Crystal	System	Method	Remark	Anion vertical electron detachment energy (VEDE) [eV]
gaseous Hf(EtCp)	name: (ethylcyclopentadienyl)hafnium	CCSD(T)//ωB97X-D3(BJ)	not checked against measurements; a ground state's spin is unsure; spin-contaminated	0.37